DFT-LDA gives GaAlN2 (P3m1) (P3m1 order with 50% unlike pairs) (remark: doubtful: it includes the strain energy of another functional's geometry) an E − E(P3m1 order, 25% unlike pairs) of 0.175 meV per atom.